Computed values

diamond-cubic Ge, V_Ge-H_i associate, at the measured lattice, charge -3, atom: Ge with 4 Ge at 2.49 to 3.18 Å, 2.0 Å from the defect by r2SCAN ΔSCF (remark: such values missed their lab check; one k-point can split like atoms by about 0.3 eV) => core-level Ge 2p binding-energy shift (relative to the perfect crystal) -1.26 eV, initial-state part of the Ge 2p shift (relative to the perfect crystal) -1.26 eV, final-state (screening) part of the Ge 2p shift (relative to the perfect crystal) 0.00 eV